Simulation summary

With r2SCAN with HSE06 band edges, we obtain for NbSn2 on SiGe(110) (remark: this method failed its lab check) an electron injection barrier of 0.63 eV and a hole injection barrier of 0.40 eV.

Calculations on 2L-HfTeS4 with r2SCAN+rVV10 yield a perpendicular interlayer spring constant per unit area (k⊥) of 49.9 GPa/nm, a tangential stiffness of 13.8 GPa/nm and a vertical distance between the layers' facing surface atoms of 2.942 angstrom.

Calculations on tetragonal CdSnP2(110) with a cubic ScAl3(110) overlayer with r2SCAN+rVV10 yield a shortest distance across the interface of 2.45 angstrom and an interface dipole (ID) of -0.93 eV.

With r²SCAN, we obtain for Mo2C/Ge(111) a specific interfacial energy of 1.55 J m-2.

Calculations on Pnma LaCrO3(100) on P31c Si3N4(10-10) with r2SCAN+rVV10 yield a work of separation of 3.81 J m-2, a shortest distance across the interface of 1.66 angstrom and an interface dipole (ID) of -3.41 eV.

Calculations on PtSi/Si(110), with Hf segregation with r2SCAN with HSE06 band edges (remark: this method failed its lab check) yield an electron injection barrier of 0.48 eV and a hole injection barrier of 0.64 eV.

Calculations on Pd(001) contact on GaAs(001) with Ga replaced by Ge at the interface (1.56×10¹⁴ per cm²) with r²SCAN (remark: the reference site may not be converged; an idealized interface; this method failed its lab check on Si and Ge) yield a ΔE_seg (GaAs bulk → interface) of -1.29 eV.

Calculations on Pt(001) contact on GaAs(001) with Ga replaced by Sn at the interface (0.78×10¹⁴ per cm²) with r²SCAN (remark: the reference site may not be converged; an idealized interface; this method failed its lab check on Si and Ge) yield a ΔE_seg (GaAs bulk → interface) of -1.11 eV.

Calculations on orthorhombic ZrPtGe(100) with a hexagonal Co(10-10) overlayer with r2SCAN+rVV10 yield a work of separation of 3.92 J m-2, a shortest distance across the interface of 2.46 angstrom and an interfacial contact potential of 1.19 eV.

Calculations on hexagonal MoN(10-10) with a cubic CaF2(110) overlayer with r2SCAN+rVV10 (remark: an idealized interface; this method failed its lab check) yield a relaxed-ion inverse interface capacitance of -2.3 m²/F and an excess equivalent oxide thickness Δteq with ions relaxed in the field of -0.8 angstrom.

With r2SCAN+rVV10, we obtain for 1L-MoxW1−xTe2 (x = 0.25)/1L-GaSe an adhesion energy of 14.52 meV Å⁻², an interlayer distance d of 3.777 angstrom and an interfacial dipole shift of -0.03 eV.

Calculations on the junction between β-Al1.5In0.25Ga0.25O3 and β-AlGaO3, (−201) orientation, at the in-plane lattice constant of β-Al0.25Ga1.75O3 with a dielectric-dependent hybrid + spin-orbit coupling yield a conduction band offset Ec(β-AlGaO3) − Ec(β-Al1.5In0.25Ga0.25O3) of -0.186 eV, a theoretical band gap Eg of β-Al1.5In0.25Ga0.25O3 of 6.293 eV and a theoretical band gap Eg of β-AlGaO3 of 6.143 eV.